At the HSE06 level, PbHg$_3$S$_2$Te$_2$ (Amm2) shows a theoretical band gap of 0.97 eV. At the PBEsol level, Re$_2$NiSn$_3$ (Cmmm) shows a density of states within about 0.4 eV of the Fermi level of 0.548 states/eV per atom and a highest zone-centre vibration of the computed cell of 223.2 cm⁻¹. According to PBEsol, Al$_2$B$_3$P$_4$Sb (R3m) (remark: without LO-TO splitting) has a highest zone-center phonon of 753 cm-1. At the r2SCAN level, Cd$_3$Zn$_5$S$_5$Se$_3$ (P3m1) (constrained to the Mg$_3$Zn$_5$S$_5$Se$_3$ lattice) shows a mean distance to the nearest neighbour of 2.391 Å and a mean distance from the Cd site to its 4 nearest neighbours of 2.480 Å.